Simulation summary

At the r²SCAN level, a (100)-oriented film of Ti2NbC (~10 Å thick, indexed on the ordered crystal's axes, outermost Ti replaced by Cr) shows a mean density of states in a window of roughly ±0.2 eV centred on EF of 0.572 states/eV per atom, a DOS spin polarization near EF of -11.15 % and a highest spin magnetic moment among all atomic sites of 2.591 μB. At the r²SCAN+D3(BJ) level, the CaZn3Al(100) surface in No. 107 (8.3 Å thin film) shows a mean density of states in a window of roughly ±0.2 eV centred on EF of 0.454 states/eV per atom.